First-principles data

Calculations on the band of the Si-O stretch of OH bonded to Si (mixed with the bend of OH bonded to Si; motion of the slab's own bonds; the lower in wavenumber of 2 such; 2 modes per cell) at the reacting site before the step O-SiMe3* + AlMe2(OiPr) → O-AlMe(OiPr)* + SiMe4 (earlier: SiMe3(NMe2) binds at O-H and loses NMe2 as HNMe2) on α-cristobalite SiO2(101) with 4.9 single silanols per nm² (1.6 nm² cell) with rev-vdW-DF2 (remark: not checked against measurements) yield an infrared intensity (per cell, field normal to the surface) of 280 km/mol.